Calculated properties

formula	system	method	mean distance from Be to 3 As neighbours (for the defect's Be, 64-site cell, one k-point) [Å]
zinc-blende AlAs	complex formed by a Be substitutional on Al and the As vacancy, charge +2, C3v symmetry	PBEsol at r²SCAN's lattice	2.203